harmonic transition-state theory on optB88-vdW//rev-vdW-DF2 predicts that the reaction Ru(dmpd)* → Ru(CH3C(CH2)CC(CH2)CH3)* + H* on Ru(10-11) (dmpd: 2,4-dimethylpentadienyl) (remark: the same calculation in rev-vdW-DF2 missed its lab check on barriers) has a log10 of the forward rate constant in s⁻¹ (200 °C) of 5.2, a log10 of the forward rate constant in s⁻¹ (300 °C) of 6.7, a log10 of the forward rate constant in s⁻¹ (400 °C) of 7.7 and a log10 of the backward rate constant in s⁻¹ (300 °C, per site at unit coverages) of 5.0. harmonic transition-state theory on rev-vdW-DF2 predicts that the surface reaction CH2CCCHCHCH(ads) + O(ads) → CH2CCCHCHC(ads) + OH(ads) on Rh(211) (remark: this method missed its lab check on barriers) has a log10 of the forward rate constant in s⁻¹ (200 °C, per site at unit coverages) of 1.0, a log10 of the forward rate constant in s⁻¹ (300 °C, per site at unit coverages) of 3.1, a log10 of the forward rate constant in s⁻¹ (400 °C, per site at unit coverages) of 4.5 and a log10 of the backward rate constant in s⁻¹ (300 °C, per site at unit coverages) of -0.7. harmonic transition-state theory on rev-vdW-DF2 gives Br atom transfer from adsorbed MoOBr3 to the Si-terminated (112) surface of tetragonal MoSi2, leaving MoOBr2* (remark: this method missed its lab check on barriers) a log10 of the forward rate constant in s⁻¹ (200 °C) of 9.5, a log10 of the forward rate constant in s⁻¹ (300 °C) of 10.0, a log10 of the forward rate constant in s⁻¹ (400 °C) of 10.3 and a log10 of the backward rate constant in s⁻¹ (300 °C, per site at unit coverages) of 5.0. harmonic transition-state theory on r2SCAN+rVV10//rev-vdW-DF2 gives the reaction cyclo[CH(O)CHCHCHCH]* → (Cp)* + O* on Co(0001) (remark: the same calculation in rev-vdW-DF2 missed its lab check on barriers) a log10 of the forward rate constant in s⁻¹ (200 °C) of 5.1, a log10 of the forward rate constant in s⁻¹ (300 °C) of 6.5, a log10 of the forward rate constant in s⁻¹ (400 °C) of 7.6 and a log10 of the backward rate constant in s⁻¹ (300 °C, per site at unit coverages) of -0.8. harmonic transition-state theory on rev-vdW-DF2 predicts that Mo(NH2)Cl2* → Mo(NH2)Cl* + Cl* on the Mo/N-terminated β-Mo2N(001) surface (remark: this method missed its lab check on barriers) has a log10 of the forward rate constant in s⁻¹ (200 °C) of 12.2, a log10 of the forward rate constant in s⁻¹ (300 °C) of 12.3 and a log10 of the forward rate constant in s⁻¹ (400 °C) of 12.4. harmonic transition-state theory on optB88-vdW//rev-vdW-DF2 gives decomposition of adsorbed Ir(CO)2 to adsorbed Ir(CO) and adsorbed CO on the Ir(211) surface (remark: the same calculation in rev-vdW-DF2 missed its lab check on barriers) a log10 of the forward rate constant in s⁻¹ (200 °C) of 12.2, a log10 of the forward rate constant in s⁻¹ (300 °C) of 12.3, a log10 of the forward rate constant in s⁻¹ (400 °C) of 12.4 and a log10 of the backward rate constant in s⁻¹ (300 °C, per site at unit coverages) of 8.9. harmonic transition-state theory on r2SCAN+rVV10//rev-vdW-DF2 predicts that the reaction Mo(N(CH3)2)4* → Mo(N(CH3)2)3* + N(CH3)2* on Mo(110) precovered with 9.1 NH per nm² (1.75 nm² cell) (remark: the same calculation in rev-vdW-DF2 missed its lab check on clean surfaces' barriers; the layer rearranges into a higher form than its reference, and a lower one may exist; the barrier may be too high, as the path starts above the reactants' lowest state; may be too fast, as any rise to the separated fragments isn't counted) has a log10 of the forward rate constant in s⁻¹ (200 °C) of 5.7, a log10 of the forward rate constant in s⁻¹ (300 °C) of 6.9 and a log10 of the forward rate constant in s⁻¹ (400 °C) of 7.7. harmonic transition-state theory on r2SCAN+rVV10//rev-vdW-DF2 gives the reaction Al(CH3CH(CH2)CH3)2* + TiBr4* → Al(CH3CH(CH2)CH3)2Br* + TiBr3* on Al-terminated Al3Ti(110) (remark: the same calculation in rev-vdW-DF2 missed its lab check on barriers; may include the slab's own magnetism; the program warned about an electronic state; close to its periodic image, so may depend on the cell's size; further bonds break past the saddle) a log10 of the forward rate constant in s⁻¹ (200 °C, per site at unit coverages) of 6.3, a log10 of the forward rate constant in s⁻¹ (300 °C, per site at unit coverages) of 7.3, a log10 of the forward rate constant in s⁻¹ (400 °C, per site at unit coverages) of 8.0 and a log10 of the backward rate constant in s⁻¹ (300 °C, per site at unit coverages) of 8.7.